First-principles data

| crystal | symmetry | system | theory | remark | formation energy [eV] |
|---|---|---|---|---|---|
| Ba2ZrTiO6 | P4mm | neutral O vacancy (next to 1 Ti), 30-atom cell, from the pure elements | MACE-MPA-0 (machine-learned potential) | - | 5.03 |
| sodium lithium gallium arsenide (Na2LiGaAs2) | Cmce, no. 64 | neutral Li antisite on the Na site (site 2 of 2), pure-element reservoirs, 24-atom supercell | PBE | - | 0.06 |
| MnFePd6 | Fm-3m | neutral Fe vacancy, 32-atom cell, from the pure elements | PBE | - | 1.64 |
| 2H-MoS2 | P63/mmc, no. 194 | neutral vacancy on the S sublattice, (0001) biaxial strain ε = +2.4%, 24-atom cell, Mo-rich limit | PET-OMat-S (machine-learned potential) | doubtful: it includes the strain energy of another functional's geometry | 1.57 |
| ordered AlP0.5As0.5 | R-3m, no. 166 | neutral P antisite on the Al site, pure-element reservoirs, 52-atom supercell | PBE+D3(BJ) | doubtful: it includes the strain energy of another functional's geometry | 0.99 |
| BaTa3O6 | Cm | neutral Ta vacancy, 30-atom cell, from the pure elements | PBEsol | - | 0.10 |
| HfZrTi4N6 | C2/m | neutral Ti vacancy (site 1 of 2), 24-atom cell, from the pure elements | r2SCAN | - | 3.25 |
| GaAlN2 | Cm | neutral N vacancy (site 4 of 6), 36-atom cell, from the pure elements | LDA | doubtful: it includes the strain energy of another functional's geometry | 6.67 |
| InSb3S6 | Cm, no. 8 | neutral S antisite on the Sb site (site 2 of 3), pure-element reservoirs, 30-atom supercell | PET-MAD-S 1.6+D3(BJ) (machine-learned potential) | - | 1.32 |
| ordered Ge0.25Si0.75O2 | Cmmm, no. 65 | neutral vacancy on the O sublattice (site 3 of 3), pure-element reservoirs, 24-atom supercell | PBEsol | doubtful: it includes the strain energy of another functional's geometry | 6.46 |
| lithium iron phosphide (LiFeP) | P4/nmm, no. 129 | neutral vacancy on the Li sublattice, pure-element reservoirs, 24-atom supercell | r2SCAN | doubtful: it includes the strain energy of another functional's geometry | 1.67 |
| intermetallic TaRu3 | Pm-3m, no. 221 | neutral vacancy on the Ru sublattice, Ru-rich case, periodic cell with 32 atoms | PBE | - | 2.39 |
| sodium strontium cadmium antimonide (Na2SrCdSb2) | Pmc21, no. 26 | neutral Cd antisite on the Sr site, pure-element reservoirs, 24-atom supercell | LDA | doubtful: it includes the strain energy of another functional's geometry | 3.11 |
| ordered Ga0.6Al0.4As0.8Sb0.2 | Cm, no. 8 | neutral Sb antisite on the Ga site (site 1 of 3), pure-element reservoirs, 30-atom supercell | PBEsol | - | 2.21 |
| ordered Ga0.75Al0.25Sb | Pm, no. 6 | neutral Al antisite on the Ga site (site 2 of 6), pure-element reservoirs, 32-atom supercell | PET-OMat-S (machine-learned potential) | - | 0.00 |
| LaY | R3m | neutral La vacancy (site 1 of 3), 24-atom cell, Y-rich | r2SCAN | - | 1.84 |
| Cu3TeS3Cl | Cm | neutral S vacancy (site 2 of 2), under +0.5% of biaxial strain in the (11-20) plane, 32-atom cell, from the pure elements | optB88-vdW | doubtful: it includes the strain energy of another functional's geometry | 1.34 |
| YSc2N3 | P4/mmm | neutral N vacancy (next to 6 Sc), 48-atom cell, from the pure elements | PET-OMat-S (machine-learned potential) | - | 3.31 |
| ordered Na0.5Li0.5CuO2 | P-1, no. 2 | neutral vacancy on the O sublattice (4-fold site), pure-element reservoirs, 24-atom supercell | AM05 | doubtful: it includes the strain energy of another functional's geometry | 1.81 |
| HgIn | R-3m | neutral O interstitial, 32-atom cell, Hg-rich | LDA | doubtful: it includes the strain energy of another functional's geometry | -2.29 |
| gallium aluminum oxide (GaAlO3) | R-3, no. 148 | neutral vacancy on the Al sublattice, pure-element reservoirs, 40-atom supercell | LDA | doubtful: it includes the strain energy of another functional's geometry | 12.85 |
| tantalum tungsten molybdenum sulfide (TaWMo2S8) | P3m1, no. 156 | neutral Ta antisite on the Mo site (site 1 of 2), pure-element reservoirs, 36-atom supercell | SevenNet-0 (machine-learned potential) | doubtful: it includes the strain energy of another functional's geometry | -0.31 |
| indium gallium aluminum nitride (InGa3Al2N6) | P3m1, no. 156 | neutral vacancy on the N sublattice (site 4 of 6), pure-element reservoirs, 36-atom supercell | MACE-MPA-0+D3(BJ) (machine-learned potential) | - | 3.91 |
| intermetallic Ru2FeSn | Fm-3m, no. 225 | neutral vacancy on the Ru sublattice, pure-element reservoirs, 32-atom supercell | PBEsol | - | 0.51 |
| ordered W0.75Mo0.25Se1.75Te0.25 | P3m1, no. 156 | neutral vacancy on the Se sublattice (site 6 of 7), pure-element reservoirs, 36-atom supercell | PET-OMat-S (machine-learned potential) | doubtful: it includes the strain energy of another functional's geometry | 2.88 |
| GeSb2Te4 | R-3m, no. 166 | neutral vacancy on the Te sublattice (next to 3 Sb and 3 Te), pure-element reservoirs, 28-atom supercell | r2SCAN | - | 0.43 |
| In3AlN3P | Pm, no. 6 | neutral P antisite on the In site (site 2 of 3), pure-element reservoirs, 32-atom supercell | PET-OMAD-S (machine-learned potential) | - | -1.17 |
| ordered In0.375Al0.625P | Cm, no. 8 | neutral interstitial In, pure-element reservoirs, 32-atom supercell | PET-OMat-S (machine-learned potential) | - | 3.94 |
| SnGe | P21/m | neutral Ge vacancy (next to 1 Ge and 3 Sn), 24-atom cell, Sn-rich | PBE | - | 1.72 |
| ordered Sn0.125Ge0.875 | P3m1, no. 156 | neutral Sn antisite on the Ge site (site 3 of 7), Sn-rich case, periodic cell with 32 atoms | PBEsol | doubtful | 0.23 |
| monoclinic CsH2PO4 | P21/m, no. 11 | neutral vacancy on the H sublattice (1-fold site), pure-element reservoirs, 32-atom supercell | LDA | - | 3.68 |
| ordered Hf0.5Zr0.5O2 | P-4m2, no. 115 | neutral vacancy on the Hf sublattice, pure-element reservoirs, 24-atom supercell | PBE | - | 16.09 |